Simulation summary

Within rev-vdW-DF2//r2SCAN+rVV10, the reaction C2H5* → H* + C2H4(g) (β-hydride elimination; the group's β H atom goes to a surface As atom that is bonded to its site) at two bonded surface atoms (Al-C2H5 and bare As) on otherwise clean AlAs(110) surface (1.36 nm² cell) (remark: not checked against measurements) is found to have an Ea of 1.40 eV, an Eb,rev referenced to the adsorbed products of 0.38 eV and a ΔE‡_overall, largest rise from any state to a subsequent one, desorption step included of 1.65 eV.